Simulation summary

## a free-standing (101) film of 8 cation layers cut from polar orthorhombic (Pca21) HfO2, polar axis c, at -1.5% biaxial strain, bare
r2SCAN+rVV10 results
remark: not checked against measurements; it may have no barrier to the lower form; only metastable
out-of-plane distance between metal-ion layers 1 and 2, numbered from the positively poled face: 1.842 angstrom
out-of-plane distance between metal-ion layers 2 and 3, numbered from the positively poled face: 1.758 angstrom
out-of-plane distance between metal-ion layers 3 and 4, numbered from the positively poled face: 1.784 angstrom
out-of-plane distance between metal-ion layers 4 and 5, numbered from the positively poled face: 1.895 angstrom
out-of-plane distance between metal-ion layers 5 and 6, numbered from the positively poled face: 1.898 angstrom
out-of-plane distance between metal-ion layers 6 and 7, numbered from the positively poled face: 1.949 angstrom

## fluorinated ZnO(10-10) (wurtzite) with F at 11.9 per nm², C atom (bonded to 3 H and Si; one of 3 alike) of intact adsorbed SiMe3(NMe2), areal coverage of 0.75 per square nanometer
PBEsol ΔSCF on r2SCAN+rVV10 geometries results
remark: its lab check passed, but had no case like this; the surface is metastable, as it has a lower form; a bond of the surface opens
C 1s binding energy (referenced to the vacuum level of the adsorbate-free surface, calibrated to one measured line): 290.61 eV

## IrAl in Pm-3m, magnesium atoms randomly occupying aluminum lattice sites, concentration 24% on the aluminum sublattice, 11.8 per 100 sites overall
PBEsol results
DOS at EF: 0.13 states/(eV atom)

## H3O⁺-mediated Ti–O bond hydrolysis in TiF3–OTi(OH)3 (TiO2 cluster model) in aqueous solution, 1 M etchant, +3 explicit H2O, hydrolytic cleavage
PBE0-D3(BJ)/SMD//B3LYP-D4 results
remark: this method missed its lab check; includes the metal's uptake of water; the metal may hold too few waters; forms with a further bridge, which can be much lower, were left out
ΔG(separated reactants → reactant complex) at 25 °C: -23.8 kJ mol⁻¹
ΔG‡ (Ti–O cleavage, 25 °C, vs. separated reactants): 28.1 kJ mol⁻¹
free energy of the product complex with respect to the isolated reactants at 25 °C: 11.9 kJ mol⁻¹

## AuAl2 in Fm-3m, Hf migration by the vacancy mechanism, on Al's site, paired with a vacancy of Al, rich limits set by the pure elements or spontaneous vacancies, ignoring other compounds
RPBE on r2SCAN geometries results
remark: the same calculation in r2SCAN missed its lab check; diffusion in real samples may be far faster
diffusion activation energy at the equilibrium vacancy concentration under Au-rich conditions: 1.57 eV
diffusion activation energy at the equilibrium vacancy concentration under Al-rich conditions: 2.19 eV

## 1L SnGeSeTe (SnS-type, top Ge/Te, bottom Sn/Se), initialized with a polar distortion and relaxed
PBEsol results
remark: not checked against measurements
VBM relative to the vacuum level above: -4.331 eV
vacuum-aligned CBM (top-side vacuum reference): -3.780 eV

## an N vacancy near the interface of pseudomorphic Al0.5Ga0.5N on GaN(0001), 6.0 Å into the Al0.5Ga0.5N from interface 1, the Ga face, (0001), of GaN against Al0.5Ga0.5N, at a site bonded to 2 Al + 2 Ga
HSE06 results
remark: one site in one model; this method missed its lab check
U_eff = E(q+1) + E(q−1) − 2E(q) at q = +2: -0.19 eV
U_eff = E(q+1) + E(q−1) − 2E(q) at q = +1: 2.77 eV
U_eff = E(q+1) + E(q−1) − 2E(q) at q = 0: 0.28 eV

## α-cristobalite SiO2(101) slab bearing 4.9 single silanols (≡Si-OH) per square nanometer of surface, band of the Si-O stretch of O bonded to Hf and Si (mixed with the Hf-O stretch of O bonded to Hf and Si; one mode per cell) at the reacting site before the step Hf-O-H* + Ti(OMe)4 → Hf-O-Ti(OMe)3* + MeOH (earlier: HfCl4 binds at O-H and loses Cl as HCl, then H2O replaces the grafted group's Cl with OH, releasing HCl (three times)), cell area 1.6 nm²
PBEsol results
remark: such values missed their lab check in r2SCAN+rVV10
ν̃_harm: 1036 1/cm

## amorphous In-Zn-O with In:Zn = 1:2, In atom (bonded to 5 O; 2.88 Å from the defect) at interstitial H (charge -1; as a hydroxyl; nearest metals Zn at 2.5 Å, Zn at 2.5 Å, In at 2.7 Å, In at 2.9 Å and Zn at 3.0 Å)
LAK on r2SCAN geometries results
remark: such values missed their lab check, which had only other elements; a learned potential made the glass; it may ionize in a larger cell; metals trap two of the electrons, and in HSE06 such forms are almost never as stable as charge +1; includes a lasting rearrangement of the glass
C_Q(¹¹⁵In): 110 MHz

## an O vacancy near the interface of SiO2 on the polar faces of Al0.25Ga0.75N, 1.0 Å into the amorphous SiO2 from interface 1, the metal face, (0001), of Al0.25Ga0.75N against SiO2
TASK results
remark: one site in one model; the same calculation in HSE06 missed its lab check
0/-2 trap level above the Al0.25Ga0.75N valence band edge: 3.68 eV

## α-Al2O3 in R-3c, Hf on Al's site next to Si on Al's site, charge -1, spin 1/2, about C3 symmetry
PBEsol on HSE06 geometries results
remark: this charge is never the stable one
sum of Al atomic spin populations: 0.06 electrons
sum of Hf atomic spin populations: 0.05 electrons
sum of O atomic spin populations: 0.44 electrons
sum of Si atomic spin populations: 0.44 electrons

## RuSi in Pm-3m, Ca migration by the vacancy mechanism, on Si's site, paired with a vacancy of Si
r²SCAN results
remark: not checked against measurements; may not be converged with the cell's size
solute–vacancy binding energy (positive = attractive): -0.29 eV